First-principles data

Formula; Symmetry; Theory; Result
Na₃MoO₃F₃; R3, rhombohedral; r2SCAN; "mean lattice thermal conductivity with one isotope of each element at 300 K by the Boltzmann equation in r2SCAN 2.11 W/(m K); share of the heat-carrying phonons' scattering that is by four-phonon collisions at 300 K by the Boltzmann equation in r2SCAN 12 %"
SrCaCu₂O₄; P4/mmm, tetragonal; vdW-DF-cx; formation energy -1.89 eV per atom
Ba₂NI; P3̄m1, trigonal; r²SCAN+rVV10; calculated band gap 1.61 eV
YPtIn2; Cmcm; r2SCAN; formation energy -0.89 eV per atom